When Zn2MgS2Se (space group #156) (under biaxial strain of +3% in the (0001) plane) is calculated with revPBE, the calculated energy gap is 1.57 eV.
We ran r2SCAN on zirconium platinum silicide (ZrPtSi) (space group #62) (+1.8% shear deformation between [001] and [010]) and found that its calculated energy gap is 0.00 eV.